r²SCAN+rVV10 gives an O atom (bonded to Mo) of intact adsorbed MoO2Cl2 on fluorinated monoclinic HfO2(001), with 7.6 bridging F per nm² (coverage 0.95 per nm²) (remark: one of several forms of this termination; the surface is metastable, as it has a lower form; partly dissociated, with a bond stretched by over 18%) an O–Mo bond length of 1.66 Å and a height above the topmost non-hydrogen atom of the adsorbate-free surface of 2.4 Å.
r²SCAN+rVV10 gives an O atom (in ClMoO2; bonded to Mo; accepting an H bond from O; one of 2 alike) of the adsorbed product of the step O-H* + MoO2Cl2 → O-MoO2Cl* + HCl on Si0.5Ge0.5(100), with OH on each dimer's Si and H on its Ge, on alternate sides of the row (coverage 0.82 per nm²) (remark: one random arrangement of the alloy; the product may have lower forms) an O–Mo bond length of 1.70 Å, a H···acceptor distance of the hydrogen bond accepted from O of 2.07 Å and a height above the topmost non-hydrogen atom of the adsorbate-free surface of 0.7 Å.
r²SCAN+rVV10 predicts that an O atom (in Cl2MoO2; bonded to Mo) of reacted MoO2Cl2 (inserted into a surface Si-Si bond) on OH- and H-passivated Si(100)-2×1 (one of each per dimer, OH lining one side of the row and H the other) (surface concentration Γ = 0.85 nm⁻²) (remark: other products may be lower) has an O–Mo bond length of 1.66 Å and a height above the topmost non-hydrogen atom of the adsorbate-free surface of 1.5 Å.